First-principles data

Formula & Symmetry & Method & Result \\
\hline
Hf3Nb2Al3N & P63/mcm & r²SCAN & crystal density 9.03 g/cc; energy relative to competing phases 10 meV per atom; atomization energy per atom 6.06 eV/atom; total density of states (TDOS) at EF 0.66 per eV per atom \\
NaLa2CuGa2Ta2O12 & P42/n & r²SCAN & crystal density 7.50 g/cc; energy relative to competing phases 89 meV per atom; atomization energy per atom 6.16 eV/atom \\
Hf3N2 & Immm & r2SCAN+rVV10 & crystal density 13.54 g/cc; energy relative to competing phases 73 meV per atom; atomization energy per atom 7.54 eV/atom; total density of states (TDOS) at EF 0.42 per eV per atom \\
MnTi3N4 & R-3m & r²SCAN & crystal density 5.44 g/cc; atomization energy per atom 6.13 eV/atom; total density of states (TDOS) at EF 0.32 per eV per atom \\